DFT results

1. trigonal V2MoCo9 in No. 164: r2SCAN+rVV10 density of electronic states g(E) within roughly 0.4 eV on either side of the Fermi level 0.799 states/eV per atom, VCo3–MoCo3 mixing energy (Pm-3m endmembers as reference) 7.464 meV per atom
2. LaAl2LuO6 in P3m1: DFT (r2SCAN) atomic volume 12.7 Å³ per atom
3. monoclinic BiAsTe3 in No. 11: BLYP+D3 atomic volume 35.2 Å³ per atom
4. SrLaAg2Sb2 in P-3m1: DFT-LDA density of electronic states g(E) within roughly 0.2 eV on either side of the Fermi level 0.379 states/eV per atom
5. tetragonal TiNbPd2 in No. 123: DFT-LDA theoretical band gap 0.00 eV
6. orthorhombic YInO3, ε_biax = -1.5% in the (001) plane: hybrid DFT (HSE06) lattice constant a 5.693 Å, b 8.023 Å, c-axis length 5.546 Å, crystallographic density Dx 6.600 g cm⁻³, average nearest-neighbor distance 2.157 Å, shortest In nearest-neighbour distance 2.123 Å
7. tetradymite-type Hf2PTe2 in No. 166: r2SCAN+D3(BJ) ΔEf -1.19 eV atom⁻¹
8. monoclinic AsNO in No. 9, lattice parameters set to PNO values: hybrid DFT (HSE06) theoretical band gap 4.20 eV
9. tetragonal LaTi2Si2C in No. 123: BEEF-vdW atomic volume 17.0 Å³ per atom
10. orthorhombic Ba3CaIr2Ag2N2 in No. 69: DFT (PBEsol) B0 71 GPa
11. Zr2Al in I4/mcm, +1.5% uniaxial strain along [100]: DFT (r2SCAN) theoretical band gap 0.00 eV [measured: unstrained Zr2Al (phase not stated): band gap 0 eV (metallic, no gap)]
12. LiSrSb in P4/nmm: HISS+SOC B0 36 GPa
13. tetragonal AgAuInBS4 in No. 82: rSCAN theoretical band gap 1.00 eV
14. tetragonal La2NiP2 in No. 139, ε_biax = +3% in the (100) plane: DFT-LDA density of electronic states g(E) within roughly 0.2 eV on either side of the Fermi level 0.283 states/eV per atom, E(ε) − E(0) 17.17 meV per atom, average in-plane stress (σxx + σyy)/2 (tensile > 0) 3.781 GPa
15. tetragonal LaCu2BiO2Se2 in No. 99, ε_biax = +1.5% in the (100) plane: rMS-RPBEl atomic volume 18.2 Å³ per atom
16. Mg3CdSSeTe2 in Cm: DFT (r2SCAN) average Mg-site bond length (4 nearest neighbors) 2.657 Å
17. GaB2NP2 in P3m1: TASK harmonic mean of the directional hole effective masses 0.330 mₑ
18. BeCd2ZnS4 in R3m: PET-OMAD-S (machine-learned potential) (remark: without LO-TO splitting) ω_max(Γ) 599 cm^-1
19. hexagonal Ca3NSb in No. 194: r2SCAN+D4+SOC harmonic mean of the directional hole effective masses 0.211 mₑ
20. rhombohedral Cd4SSe3 in No. 160, ε_biax = -2% in the (0001) plane: DFT (r2SCAN) lowest q = 0 optical phonon frequency ν_opt (minus sign if imaginary) 26.31 cm^-1
21. trigonal LaPtI in No. 164, ε_biax = +2.25% in the (0001) plane: r2SCAN+D3(BJ) E(ε) − E(0) 7.052 meV per atom, average in-plane stress (σxx + σyy)/2 (tensile > 0) 1.576 GPa
22. Zn2AlGaP2O2 in Pc: DFT (r2SCAN) relative permittivity εr (electronic contribution, averaged over directions) 6.814, polarization-averaged long-wavelength refractive index 2.611
23. trigonal CaScCu2Pb2 in No. 164: hybrid DFT (HSE06) atomic volume 22.4 Å³ per atom
24. trigonal TiMoGeC3 in No. 156, ε_biax = -1.6% in the (0001) plane: HISS atomic volume 12.1 Å³ per atom
25. Mo4IrRh3 in I4/mmm: DFT (r2SCAN) atomic volume 14.6 Å³ per atom
26. C14 Be2V: r2SCAN+D3(BJ)-ATM density of electronic states g(E) within roughly 0.4 eV on either side of the Fermi level 0.733 states/eV per atom
27. Sc2In2AlN5 in R3m, at 2 GPa: DFT (PBEsol) lowest q = 0 optical phonon frequency ν_opt (minus sign if imaginary) 85.70 cm^-1, relative permittivity εr (electronic contribution, averaged over directions) 8.521, polarization-averaged long-wavelength refractive index 2.919, extraordinary minus ordinary refractive index -0.031
28. MoCu2Ag in P4/mmm, on the lattice of MoPt2Ag: DFT (r2SCAN) (remark: doubtful) Drude plasma energy ħω_p along the c axis 3.474 eV
29. tetragonal Mg2AuRh in No. 123: DFT (r2SCAN) density of electronic states g(E) within roughly 0.2 eV on either side of the Fermi level 0.260 states/eV per atom, Drude ħω_p (rms average over x, y and z) 4.900 eV, Drude ħω_p (ab-plane component) 4.780 eV, Drude plasma energy ħω_p along the c axis 5.131 eV, orientationally averaged ρλ figure of merit 17.85 10⁻¹⁶ Ω m², resistivity–mean free path product in the basal plane 20.86 10⁻¹⁶ Ω m²
30. rhombohedral Sb2S2Se in No. 166: PBEsol+D3(BJ) harmonic mean of the directional hole effective masses 0.479 mₑ
31. trigonal ZrWS3Te in No. 156: rVV10 ΔEf -0.82 eV atom⁻¹
32. orthorhombic Na2ZnCl4 in No. 65: DFT (r2SCAN) ε(0) 7.0